First-principles data

[rev-vdW-DF2] H-passivated Si(100)-2×1 surface made up of H–Si–Si–H dimers, band of the C-H stretch of CH bonded to two C and Hf (5 modes per cell) at the reacting site after the step Si-H* + HfCp(NMe2)3 → Si-Hf(C5H5)(NMe2)2* + HNMe2, cell area 1.2 nm² (remark: not checked against measurements; the product may have lower forms): IR intensity per cell with the field normal to the surface = 1.7 km/mol
[GGA-PBEsol] amorphous SiO2 with 4.1 OH/nm², band of the Si-O stretch of OH bonded to Si (mixed with the motion of the slab's own bonds; the 3rd highest in wavenumber of 3 such; 2 modes per cell) at the reacting site after the step O-SiHCl2* + H2O → O-SiHCl(OH)* + HCl (earlier: SiHCl3 binds at O-H and loses Cl as HCl), cell area 1.5 nm² (remark: not checked against measurements; one small patch, and a learned potential made the glass; the product may have lower forms; rough, from few k-points): per-cell infrared absorption intensity summed over x and y in the surface plane = 600 km/mol